DFT results

DD-r²SCANH with spin-orbit coupling run on monoclinic Rb2KScF6 finished: computed bandgap = 12.55 eV